gas-phase dissociative electron attachment e⁻ + YH(OEt)2 → YH(OEt) + OEt⁻ by B2GP-PLYP-D3(BJ)//ωB97X-D3(BJ) (remark: not checked against measurements) → thermochemical threshold at 0 K 3.33 eV
gas-phase DEA reaction SiFCl₂Br + e⁻ → SiFClBr⁻ + Cl by PBE0-D3(BJ)//ωB97X-D3(BJ) (remark: not checked against measurements) → thermochemical threshold at 0 K 1.85 eV
gas-phase DEA reaction PbOCl + e⁻ → PbO⁻ + Cl by PBE0-D3(BJ)//ωB97X-D3(BJ) (remark: not checked against measurements) → thermochemical threshold at 0 K 1.26 eV
gas-phase dissociative ionization e⁻ + GaMe(OMe)2 → GaMe(OMe) + OCH3⁺ (rearranged) + 2 e⁻ by PBE0-D3(BJ)//ωB97X-D3(BJ) (remark: not checked against measurements) → thermochemical threshold at 0 K 11.00 eV
dissociative electron ionisation of an isolated InF(OH)₂ molecule into In(OH)₂⁺, atomic fluorine and 2 outgoing electrons by CCSD(T)//ωB97X-D3(BJ) (remark: not checked against measurements) → thermochemical threshold at 0 K 12.36 eV
the gas-phase dissociative ionization e⁻ + TiF(OH)3 → TiF(OH)2 + OH⁺ + 2 e⁻ by ωB97M-V//ωB97X-D3(BJ) (remark: not checked against measurements) → thermochemical threshold at 0 K 17.34 eV
dissociative electron ionisation of isolated P(SiH₃)₃ (products: P(SiH₃)₂, SiH₃⁺, 2 e⁻) by r²SCAN-D4//ωB97X-D3(BJ) (remark: not checked against measurements) → thermochemical threshold at 0 K 11.27 eV
gas-phase dissociative electron attachment e⁻ + GeMe(NH2) → Ge(NH2) + CH3⁻ by ωB97M-V//ωB97X-D3(BJ) (remark: not checked against measurements) → thermochemical threshold at 0 K 2.69 eV
the gas-phase dissociative ionization e⁻ + Si(SiH3)Cl → SiCl⁺ + SiH3 + 2 e⁻ by PBE0-D3(BJ)//ωB97X-D3(BJ) (remark: not checked against measurements) → thermochemical threshold at 0 K 9.82 eV
gas-phase dissociative ionization e⁻ + GaHMe → GaH⁺ + CH3 + 2 e⁻ by PBE0-D3(BJ)//ωB97X-D3(BJ) (remark: not checked against measurements) → thermochemical threshold at 0 K 9.88 eV
the gas-phase ion-pair formation e⁻ + Ni(CO)2(PH3) → Ni(CO)2⁻ + PH3⁺ + e⁻ by CCSD(T)//ωB97X-D3(BJ) (remark: not checked against measurements; some of this molecule's thresholds have a large triples correction; spin-contaminated) → thermochemical threshold at 0 K 10.64 eV
gas-phase DEA reaction SbS₂ + e⁻ → SbS⁻ + S by ωB97M-V//ωB97X-D3(BJ) (remark: not checked against measurements) → thermochemical threshold at 0 K 0.58 eV
gas-phase DEA reaction WO₂H₂ + e⁻ → WO₂H⁻ + H by PBE0-D3(BJ)//ωB97X-D3(BJ) (remark: not checked against measurements; a ground state's spin is unsure) → thermochemical threshold at 0 K 1.29 eV
the gas-phase dissociative ionization e⁻ + V(O)Me3 → VMe3⁺ (rearranged) + O + 2 e⁻ by B2GP-PLYP-D3(BJ)//ωB97X-D3(BJ) (remark: not checked against measurements) → thermochemical threshold at 0 K 13.82 eV
GeH₂(NCO) + H⁺ + 2e⁻ channel in the electron ionization of gas-phase GeH₃(NCO) by B2GP-PLYP-D3(BJ)//ωB97X-D3(BJ) (remark: not checked against measurements) → thermochemical threshold at 0 K 17.04 eV
gas-phase dissociative ionization e⁻ + NiPr2 → NiPr⁺ (rearranged) + iPr + 2 e⁻, parent molecule: diisopropylaminyl radical by PBE0-D3(BJ)//ωB97X-D3(BJ) (remark: not checked against measurements) → thermochemical threshold at 0 K 9.32 eV